First-principles data

1. unsupported (011) nanosheet comprising 8 cationic layers of orthorhombic Pca21-HfO2, polar axis [001], adsorbed species: OH⁻ (positive face) and H⁺ (negative face), 2 each per 37 Å²: r²SCAN+rVV10 (remark: not checked against measurements; the bare film is only metastable; it may have no barrier to the lower form; sensitive to the arrangement of H; only metastable) change in ionization potential relative to the bare film (from the bulk VBM, averaged over both surfaces) -0.56 eV
2. unsupported (001) nanosheet comprising 3 cationic layers of orthorhombic Pca21-ZrO2, polar axis along c, 2 H2O adsorbed on each surface and 1 H⁺ transferred from the positive to the negative surface per 27 Å² cell: one-shot HSE06 on r²SCAN+rVV10 orbitals and geometries (remark: not checked against measurements; the bare film is only metastable; sensitive to the arrangement of H) change in ionization potential relative to the bare film (from the bulk VBM, averaged over both surfaces) -1.43 eV
3. free-standing (10-11) film of hexagonal La2O3, space group P-3m1, 6 cation layers thick, Miller indices referred to a 3.9 × 3.9 × 6.1 Å cell, 2×1 surface cell, 3 H2O adsorbed per 55 Å² cell on each surface: one-shot HSE06 on r²SCAN+rVV10 orbitals and geometries (remark: not checked against measurements; sensitive to the arrangement of H) change in ionization potential relative to the bare film (from the bulk VBM, averaged over both surfaces) 3.01 eV
4. T-phase (P42/nmc) Hf0.5Zr0.5O2 (100) film with 8 layers of metal ions and vacuum on both sides, indexed using lattice parameters 3.6, 3.6 and 5.2 Å, Hf planes alternating with Zr planes, 1 O-to-NH exchange(s) per 37 Å² on each of the two surfaces: one-shot HSE06 on r²SCAN+rVV10 orbitals and geometries (remark: not checked against measurements; the bare film is only metastable; it may have no barrier to the lower form; sensitive to the arrangement of H; only metastable) change in ionization potential relative to the bare film (from the bulk VBM, averaged over both surfaces) -0.64 eV
5. a free-standing (001) film of 6 cation layers cut from θ (C2/m) Al2O3, indexed on a 11.8 × 2.9 × 5.6 Å cell, 2×1 cell, with 1 NH3 taken up on each face per 34 Å² cell: one-shot HSE06 on r²SCAN+rVV10 orbitals and geometries (remark: not checked against measurements; sensitive to the arrangement of H) change in ionization potential relative to the bare film (from the bulk VBM, averaged over both surfaces) -3.10 eV